Computed values

PBE+D3(BJ) predicts that orthorhombic RbKHgO2 (Cmcm, orthorhombic) (remark: doubtful: it includes the strain energy of another functional's geometry) has a formation energy referenced to the I4/mmm phases of K2HgO2 and Rb2HgO2 of 7.270 meV per atom.